First-principles data

GLLB-SC gives Be2Cd2Se3Te in C2 a theoretical VBM–CBM gap of 2.65 eV.
DFT (r2SCAN) gives Ge2Hf2Mo in No. 127 a mean atomic volume of 17.4 Å³ per atom.